formula & symmetry & functional & mean atomic volume [Å³ per atom] \\
\hline
Mo2Co3Al & Cmmm & r2SCAN & 12 \\